DFT results

crystal	space group	case	theory	remark	result	expt.
GaPb3	P63/mmc	+2% biaxial strain in the (0001) plane	PBE	-	electronic density of states near the Fermi level (within about 0.2 eV) 0.584 states/eV per atom; average in-plane stress (tensile positive) 1.240 GPa	-
SnSe2	Ibam	+1.5% axial strain along [100] at fixed cross-section	HSE06@PBE	doubtful: the k-points may have missed a band edge, or a crossing of bands	computed minimum direct energy gap 2.401 eV	unstrained SnSe2 (CdI2 type, P-3m1): smallest direct gap = 1.97 eV (single crystal, 77 K, allowed direct transitions, optical absorption edge)
SbO	Pm-3m	-	LDA	doubtful	electronic density of states near the Fermi level (within about 0.2 eV) 0.223 states/eV per atom	-
Ga5P4As	Imm2	using the Al5P4As cell parameters	PBE	-	B0 74 GPa	-
SnSb2O6	R3	-	PBE+D3(BJ)	-	mean atomic volume 15 Å³ per atom	-
Sn2CGe	P3m1	-	PBE	-	formation enthalpy 0.6 eV atom⁻¹	-
HfTiVN3	I4mm	-1.2% biaxial strain in the (001) plane	PBEsol	-	electronic density of states near the Fermi level (within about 0.2 eV) 0.472 states/eV per atom; energy relative to the unstrained structure 7.042 meV per atom; average in-plane stress (tensile positive) -9.512 GPa	-
NbAlO4	Pbcn	(001) in-plane biaxial strain of -2.4%	PBEsol	-	mean atomic volume 10 Å³ per atom	-
Pb2ZrHfO6	I4mm	-	PW91	-	direction-averaged hole mass mh (harmonic mean) 0.614 m₀	-
SnLi2Sc2	P4/mbm	-	r2SCAN	-	mean atomic volume 20 Å³ per atom	-
TaTi2VSi4	Pmm2	at 8 GPa	PBEsol	-	cell parameter a 3.431 Å; b lattice parameter 7.457 Å; c-axis length 4.244 Å; mass density 6.728 g/cm^3; average distance from each atom to its closest neighbor 2.524 Å; minimum distance from Si to its nearest neighbors 2.511 Å	-
alpha-Si3N4	P31c	-	GFN1-xTB (tight binding)	-	electron effective mass 0.85 m₀	Si3N4 (amorphous): electron mass = 0.5 m_e (film, approximate value)